First-principles data

Crystal; Space group; Method; Result
CuLaO3; Im-3, cubic; DFT-r2SCAN; "maximum local magnetic moment 0.69 Bohr magnetons; μ_0M_s 0.00 T; energy of the lowest non-ferromagnetic order relative to the ferromagnetic state -62 meV per magnetic atom"
Ga3FeO6; Cm, monoclinic; DFT-r2SCAN; "ρ 5.58 g/cc; signed distance to the hull of all other phases (positive above) 88 meV per atom; cohesive energy 4.92 eV/atom"